First-principles data

crystal	symmetry	system	theory	remark	result	experimental value
ZrNbCN	P4mm	Hf substituting for Nb (next to 1 C and 5 N), 25% Hf	r²SCAN	-	N(E) within ~0.4 eV of EF 0.320 states/eV per atom	-
InGa2AsSb2	Imm2	(100) surface, 8.6 Å film	r²SCAN	-	E_vac − E_CBM 3.86 eV	-
LaRhGa3	I4mm	(100) surface, 4.3 Å film	HSE	doubtful: it includes the strain energy of another functional's geometry	specific surface energy 1.25 J m⁻²	-
Co7 Pt1 Zn1	Imm2	-	GGA-PBEsol	-	average distance between Co and its 12 nearest neighbours 2.506 angstrom	-
barium zirconate	I4/mcm	Pt_Zr, site fraction 1/8	HSE	doubtful	computed largest energy gap near the Fermi level 3.752 eV; computed highest occupied to lowest unoccupied eigenvalue gap 3.752 eV	undoped BaZrO3 (cubic perovskite, Pm-3m): band gap = 5.3 eV
Sr1 Te2	Pnma	neutral V_Te (7-fold site), calculated in a cell of 24 atoms	DD-RSH-CAM	doubtful: the cells may differ in a second way, such as a distortion that only some of them made, so their differences needn't come from the stated change	computed largest energy gap near the Fermi level 1.126 eV; computed highest occupied to lowest unoccupied eigenvalue gap 1.126 eV	-
CsCl-type uranium arsenide	-	(110) face, t_film = 9.8 Å	r²SCAN+SOC	-	computed Eg 0.00 eV	bulk UAs (Fm-3m): band gap = 0 eV (a metal, no gap)
VW3N4	Pmm2	Bi substituting for W (site 1 of 3), 1 in 12	PBEsol+DMFT	-	largest long-lived d-shell local moment in the paramagnetic state 0.223 μB; highest instantaneous on-site magnetic moment of the d electrons 1.743 μB	-
Zr3PdCu2Al3	P31m	-	HISS	-	N(E) within ~0.4 eV of EF 0.374 states/eV per atom	-
Ag2 Mo3 O16 Te3	C2	neutral V_O (site 3 of 8), 24 atoms per supercell, pure elements as reference	GGA-PBEsol	-	E_form 2.94 eV	-
N1 O1 Y2	R3̄m	(112̄0) face, t_film = 10.2 Å	HSE	doubtful: it includes the strain energy of another functional's geometry	specific surface energy 1.87 J m⁻²	-
Ga3 La1 Ni1	I4mm	Al_Ga (6-fold site), site fraction 1/15	HSE	-	N(E) within ~0.4 eV of EF 0.375 states/eV per atom	-
Ba5 O14 V5	P3̄m1	Nb_V (site 2 of 3), site fraction 1/5	r²SCAN	doubtful: the run may have ended in a false, metastable or unconverged electronic or spin state	substitution energy E_sub 0.52 eV	-
Bi1 Nb1 Ti5 Zr1	Amm2	-	r²SCAN+SOC	-	average volume per atom 18.8 Å^3/atom	-
Ga4 Sc1 Ti2	I4/mmm	(101) face, t_film = 12.5 Å	r²SCAN+SOC	doubtful: it includes the strain energy of another functional's geometry	specific surface energy 1.52 J m⁻²	-
Ag3 Al1 O6 Sc2	C2/m	-	MACE-MPA-0+D3(BJ) (machine-learned potential)	-	shear modulus (VRH average) 54.80 GPa; isotropic Young's modulus in the Voigt–Reuss–Hill (VRH) scheme 145.3 GPa; ω_max(Γ) of the simulation cell 635.5 cm^-1; enthalpy of mixing ΔH_mix from the R3̄m end members AgAlO₂ and AgScO₂ 25.55 meV/atom; Poisson's ratio (Hill) 0.326; aggregate compressional wave velocity VP 6.071 km s⁻¹	-